First-principles data

rhombohedral ScBS<sub>3</sub> [R-3c] | PBEsol | elastic Debye temperature 439.4 K
monoclinic AlIn<sub>2</sub>GaO<sub>4</sub>F<sub>4</sub> [Cm] | r²SCAN | elastic Debye temperature 353.7 K
monoclinic Ca<sub>5</sub>As<sub>8</sub> [C2/m] | PET-OMAD-S+D3(BJ) (machine-learned potential) | elastic Debye temperature 329.2 K
BeZn4Se5 [I-4m2] | PBEsol | elastic Debye temperature 297.8 K
Ir [R-3m] | PET-OMAD-S (machine-learned potential) | elastic Debye temperature 415.1 K [experiment: Ir (fcc): Debye temperature 420 K (approximate)]
tetragonal W<sub>2</sub>IrRu [P4/mmm] | r²SCAN | elastic Debye temperature 406.2 K
Ba2As2O7 [Imma] | SevenNet-l3i5 (machine-learned potential) | elastic Debye temperature 471.2 K
tetragonal LuAgF<sub>4</sub> [P4/mmm] | PBEsol | elastic Debye temperature 288.4 K